Calculated properties

MgInCl₃ [Pm3̄m] by HSE06 -> ρ 3.292 g/cm³, ⟨d_NN⟩ 2.699 Å, lattice constant a 4.984 Å, mean distance d_avg of the 12 nearest atoms from the In site 3.525 Å
gold monosulfide (AuS) [C2/m], (100) in-plane biaxial strain of -2.25% by rev-vdW-DF2 (remark: doubtful) -> calculated minimum direct band gap 1.079 eV
PdSn₂ [Fm3̄m], +3% [001] uniaxial strain by LDA (remark: without LO-TO splitting) -> highest-frequency Γ mode without LO–TO splitting 145 cm-1
LiYPdGe [F-43m] by PET-OMat-S (machine-learned potential) -> incompressibility 88 GPa
La₂AgIn₃ [Cm] by r2SCAN -> formation energy per atom -0.6 eV atom⁻¹
Ti₃CuN [P6₃/mmc], in the Ti₃AuN lattice by PBEsol (remark: doubtful) -> ρ(300 K) 89 μΩ·cm
In4BiSb2Se [I-42m] by LDA -> volume per atom 34 Å³ per atom
Si₅C [Imm2], at p = 1.5 GPa by r2SCAN -> volume per atom 16 Å³ per atom
GaRhF₆ [R3̄] by PBEsol -> formation energy per atom -2.0 eV atom⁻¹
Cu₂CdGeS₂Se₂ [Fmm2] by PBEsol -> lowest zone-centre optic mode frequency (negative when imaginary) 49.24 cm-1
AgZn₂InO₄ [I4̄2m], -3% [110] uniaxial strain by LDA -> lowest zone-centre optic mode frequency (negative when imaginary) 26.80 cm-1
Mo₆AgNi [Pm3̄] by MS1 -> formation energy per atom 0.2 eV atom⁻¹